First-principles data

## HfV2WO10 (P4, No. 75), at 10 GPa
SCAN results
median of the energy distribution of optical transitions: 5.772 eV

## carbon disulfide (Cmce, No. 64), -2.4% biaxial strain in the (001) plane, other dimensions held
rVV10 results
median of the energy distribution of optical transitions: 3.830 eV

## GeCO4 (I-4)
PBEsol results
median of the energy distribution of optical transitions: 10.41 eV
polycrystalline shear modulus in the Voigt-Reuss-Hill approximation: 38.32 GPa
Young's modulus (Voigt–Reuss–Hill average): 95.00 GPa
elastic constant C11: 119.0 GPa
elastic constant C12: 2.07 GPa

## La2ScAlO6 (R-3, No. 148)
TASK results
median of the energy distribution of optical transitions: 9.993 eV